{"formula": "amorphous InGaZnO4 of low density (5.53 g/cm³)", "case": "O atom (neighbours Ga at 1.80 Å (which has 4 O), In at 2.13 Å (5 O), In at 2.20 Å (5 O); 2.74 Å from the defect) at an O vacancy (charge 0; the missing O was bonded to 2 In and 2 Ga; nearest metals Ga at 1.8 Å, In at 1.9 Å, Ga at 2.4 Å, In at 2.6 Å and Ga at 3.4 Å)", "xc": "LAK ΔSCF on r2SCAN geometries", "remark": "not checked against measurements; a learned potential made the glass", "O 1s core-level binding energy shift relative to the O average in the defect-free film [eV]": 0.33}
{"formula": "hydroxylated (101) surface of α-cristobalite SiO₂, 4.9 OH nm⁻², all single silanols", "case": "reaction O-H* + SbI3 → O-SbI2* + HI (first ligand exchange), lateral cell area of 1.63 nm²", "xc": "transition-state theory on HSE06-D3(BJ)//r2SCAN+rVV10", "remark": "r2SCAN+rVV10 missed its lab check on barriers; a higher saddle may lie on the way; the products lie above the transition state", "log10 of the reaction rate per free site in s⁻¹ from the gas at 1 Torr and 200 °C": 0.4, "log10 of the reaction rate per free site in s⁻¹ from the gas at 1 Torr and 300 °C": 0.2, "log10 of the reaction rate per free site in s⁻¹ from the gas at 1 Torr and 400 °C": 0.1, "log10 k_ads→TS (k in s⁻¹) at 100 °C": 0.4, "log10 k_ads→TS (k in s⁻¹) at 200 °C": 2.9, "log10 k_ads→TS (k in s⁻¹) at 300 °C": 4.4}
{"formula": "a-InGaO (In:Ga = 1:5)", "case": "O atom (bonded to 4 Ga; 2.75 Å from the defect) at an O vacancy holding one H (charge +1; as H on metal; the missing O was bonded to 1 In and 2 Ga; nearest metals Ga at 1.6 Å, In at 2.3 Å, Ga at 2.7 Å, Ga at 2.9 Å and Ga at 3.2 Å)", "xc": "DFT (r2SCAN)", "remark": "such values missed their lab check; a learned potential made the glass; includes a lasting rearrangement of the glass", "¹⁷O quadrupole coupling constant (C_Q) [MHz]": -3.23, "EFG asymmetry parameter η": 0.80}
{"formula": "reaction Ru(C2H5)Cp(CO)2* + O* → Ru(C2H4)Cp(CO)2* + OH* on Ru(10-11)", "xc": "rev-vdW-DF2", "remark": "this method missed its lab check; the barrier may be far too high, as the path may not begin at the reactant's lowest pose; only an estimate, as no saddle converged; further bonds break past the saddle", "activation barrier with respect to the separately adsorbed reactants [eV]": 1.21}